{"formula": "subsurface interstitial N under the Si/Ti-terminated TiSi(210) surface", "case": "axes b < c < a, 1.0 N atoms/nm², most stable site up to 2.15 Å deep", "xc": "BEEF-vdW on rescaled rev-vdW-DF2 geometries", "remark": "the same calculation in rev-vdW-DF2 missed its lab check on pure metals", "absorption energy (N taken from gaseous NH3 minus 3/2 H2, negative if exothermic) [eV]": 0.48, "energy relative to N on the surface [eV]": 0.71}
{"formula": "atomic boron incorporated interstitially just below the Si-terminated (10-12) facet of NbSi2", "case": "B coverage of 1.0 atoms/nm², most favorable site at most 2.15 Å beneath the surface", "xc": "r²SCAN+rVV10 on rescaled rev-vdW-DF2 geometries", "remark": "the same calculation in rev-vdW-DF2 missed its lab check on pure metals", "absorption energy (B taken from gaseous BH3 minus 3/2 H2, negative if exothermic) [eV]": -0.97, "energy relative to B on the surface [eV]": 0.19}
{"formula": "interstitial fluorine just below the copper (100) surface", "case": "1.7 × 10¹⁴ F atoms/cm², most stable position in the 2.15–4.3 Å depth range", "xc": "RPBE on rescaled rev-vdW-DF2 geometries", "remark": "the same calculation in rev-vdW-DF2 missed its lab check on pure metals", "absorption energy (F taken from gaseous HF minus ½ H2, negative if exothermic) [eV]": 2.89}
{"formula": "subsurface C_i below the stepped Ru(10-15) surface", "case": "C coverage of 1.0 atoms/nm², most favorable site at most 2.15 Å beneath the surface", "xc": "r²SCAN+rVV10 on rescaled rev-vdW-DF2 geometries", "remark": "the same calculation in rev-vdW-DF2 missed its lab check on pure metals", "absorption energy (C taken from gaseous CH4 minus 2 H2, negative if exothermic) [eV]": 2.02, "energy relative to C on the surface [eV]": 0.88}
{"formula": "subsurface interstitial H under the Al-terminated θ-CuAl2(001) surface", "case": "1.4 H atoms/nm², most stable site up to 2.15 Å deep", "xc": "r²SCAN+rVV10 on rescaled rev-vdW-DF2 geometries", "remark": "the same calculation in rev-vdW-DF2 missed its lab check on pure metals", "absorption energy (H taken from gaseous ½ H2, negative if exothermic) [eV]": 0.44, "energy relative to H on the surface [eV]": 0.49}
{"formula": "subsurface interstitial B under the ferromagnetic Ni(111) surface", "case": "2.1 × 10¹⁴ B atoms/cm², most stable position in the 2.15–4.3 Å depth range", "xc": "rev-vdW-DF2", "remark": "this method missed its lab check on pure metals", "absorption energy (B taken from gaseous BH3 minus 3/2 H2, negative if exothermic) [eV]": -0.82, "energy relative to B on the surface [eV]": -0.24}
{"formula": "N incorporated interstitially just under the mixed Si–Ti termination of Ti5Si3(0001)", "case": "2.1 × 10¹⁴ N atoms/cm², most stable position in the 2.15–4.3 Å depth range", "xc": "r²SCAN+rVV10 on rescaled rev-vdW-DF2 geometries", "remark": "the same calculation in rev-vdW-DF2 missed its lab check on pure metals; the slab may have a lower magnetic state", "absorption energy (N taken from gaseous NH3 minus 3/2 H2, negative if exothermic) [eV]": -3.37, "energy relative to N on the surface [eV]": -1.67}
{"formula": "atomic oxygen incorporated interstitially just below the Sc-terminated (010) facet of ScSi", "case": "lattice axes ordered c < a < b, 1.7 O/nm², most favourable site in the 2.15–4.3 Å subsurface region", "xc": "r²SCAN+rVV10 on rescaled rev-vdW-DF2 geometries", "remark": "the same calculation in rev-vdW-DF2 missed its lab check on pure metals; run without spin, though it may be magnetic", "absorption energy (O taken from gaseous H2O minus H2, negative if exothermic) [eV]": -1.40, "energy relative to O on the surface [eV]": 0.08}